* Sn$_3$GeSi$_2$N$_8$ (Pm), +1% (001) biaxial strain: revPBE theoretical direct band gap 1.318 eV
* SnGeSi$_2$O$_8$ (Pmmm), uniaxially strained by +2.4% along [010], zero transverse strain: rSCAN reciprocal of the direction-averaged inverse hole effective mass 1.467 mₑ, strain energy E$_s$ 8.258 meV per atom, longitudinal stress in uniaxial tension (+) or compression (−) 11.98 GPa